Calculated properties

| Crystal | Symmetry | Method | Result |
|---|---|---|---|
| Hf4ZrIn | C2/m | r2SCAN | number of electrons in occupied 5d states per Hf atom 3.0; occupied Hf 5d band centre relative to E_F -1.50 eV; number of electrons in occupied 4d states per Zr atom 3.1; occupied Zr 4d band centre relative to E_F -1.50 eV; number of electrons in occupied 5s states per In atom 1.1; occupied In 5s band centre relative to E_F -6.42 eV |
| AgGa5Al6 | C2/m | r2SCAN | number of electrons in occupied 4d states per Ag atom 9.7; occupied Ag 4d band centre relative to E_F -5.91 eV; number of electrons in occupied 4s states per Ga atom 1.2; occupied Ga 4s band centre relative to E_F -5.69 eV; number of electrons in occupied 4p states per Ga atom 2.0; occupied Ga 4p band centre relative to E_F -4.49 eV |
| NaTl3Nb4O9(PO4)2 | Ama2 | r2SCAN | number of electrons in occupied 6s states per Tl atom 1.9; Tl 6s-band center vs. VBM (occupied states) -2.20 eV; number of electrons in occupied 6p states per Tl atom 0.5; Tl 6p-band center vs. VBM (occupied states) -2.70 eV; number of electrons in occupied 4d states per Nb atom 2.5; Nb 4d-band center vs. VBM (occupied states) -3.71 eV |
| Sr2InO3F | P4/nmm | r2SCAN | number of electrons in occupied 2p states per F atom 5.8; F 2p-band center vs. VBM (occupied states) -4.23 eV |
| SrLa4Pt4 | I4/m | r2SCAN | number of electrons in occupied 5d states per La atom 2.1; occupied La 5d band centre relative to E_F -2.73 eV; number of electrons in occupied 4f states per La atom 0.2; occupied La 4f band centre relative to E_F -2.75 eV; number of electrons in occupied 5d states per Pt atom 9.0; occupied Pt 5d band centre relative to E_F -3.53 eV |
| K2PaNpO6 | Fm-3m | r2SCAN | number of electrons in occupied 3p states per K atom 6.0; K 3p-band center vs. VBM (occupied states) -13.72 eV; number of electrons in occupied 6d states per Pa atom 1.6; Pa 6d-band center vs. VBM (occupied states) -4.56 eV; number of electrons in occupied 5f states per Pa atom 1.5; Pa 5f-band center vs. VBM (occupied states) -3.43 eV |
| Sr2Pt7Ga12 | P-6 | r2SCAN | number of electrons in occupied 5d states per Pt atom 9.0; occupied Pt 5d band centre relative to E_F -3.88 eV; number of electrons in occupied 4s states per Ga atom 1.1; occupied Ga 4s band centre relative to E_F -6.84 eV; number of electrons in occupied 4p states per Ga atom 2.2; occupied Ga 4p band centre relative to E_F -4.04 eV |
| Y3NiSn5 | P-62m | r2SCAN | number of electrons in occupied 5p states per Sn atom 2.8; occupied Sn 5p band centre relative to E_F -3.23 eV |
| Rb2SnF6 | P-3m1 | r2SCAN | number of electrons in occupied 2p states per F atom 5.7; F 2p-band center vs. VBM (occupied states) -0.90 eV |
| Rb3K2CuAs2 | R-3m | r²SCAN+rVV10 | number of electrons in occupied 4s states per As atom 1.8; As 4s-band center vs. VBM (occupied states) -9.24 eV; number of electrons in occupied 4p states per As atom 4.7; As 4p-band center vs. VBM (occupied states) -1.02 eV |
| TlLaP2S6 | P21/c | r²SCAN+rVV10 | number of electrons in occupied 6s states per Tl atom 2.0; Tl 6s-band center vs. VBM (occupied states) -3.39 eV; number of electrons in occupied 6p states per Tl atom 0.9; number of electrons in occupied 5d states per La atom 1.7; number of electrons in occupied 4f states per La atom 0.2; La 4f-band center vs. VBM (occupied states) -1.41 eV |
| Ca2AlTiSi2O9F | P-1 | r2SCAN | number of electrons in occupied 3p states per Al atom 0.6; Al 3p-band center vs. VBM (occupied states) -4.77 eV; number of electrons in occupied 3d states per Ti atom 1.9; Ti 3d-band center vs. VBM (occupied states) -2.99 eV; number of electrons in occupied 3p states per Si atom 0.9; Si 3p-band center vs. VBM (occupied states) -3.91 eV |
| MnFePt3 | C2/c | r2SCAN | number of electrons in occupied 3d states per Mn atom 5.5; occupied Mn 3d band centre relative to E_F -3.15 eV; number of electrons in occupied 3d states per Fe atom 6.4; occupied Fe 3d band centre relative to E_F -3.99 eV; number of electrons in occupied 5d states per Pt atom 9.1; occupied Pt 5d band centre relative to E_F -3.58 eV |
| RbSb(CO3)2 | C2/c | r2SCAN | number of electrons in occupied 4p states per Rb atom 6.0; Rb 4p-band center vs. VBM (occupied states) -8.70 eV; number of electrons in occupied 5s states per Sb atom 1.8; Sb 5s-band center vs. VBM (occupied states) -5.89 eV; number of electrons in occupied 5p states per Sb atom 1.4; Sb 5p-band center vs. VBM (occupied states) -3.56 eV |
| GdYPt4Sn2 | P-6m2 | r2SCAN | number of electrons in occupied 5d states per Gd atom 2.1; occupied Gd 5d band centre relative to E_F -2.90 eV; number of electrons in occupied 4f states per Gd atom 7.1; occupied Gd 4f band centre relative to E_F -5.00 eV; number of electrons in occupied 4d states per Y atom 2.0; occupied Y 4d band centre relative to E_F -2.88 eV |
| ScSnH | P-6m2 | r2SCAN | number of electrons in occupied 3d states per Sc atom 1.9; occupied Sc 3d band centre relative to E_F -2.61 eV; number of electrons in occupied 5s states per Sn atom 1.5; occupied Sn 5s band centre relative to E_F -7.23 eV; number of electrons in occupied 5p states per Sn atom 2.8; occupied Sn 5p band centre relative to E_F -2.64 eV |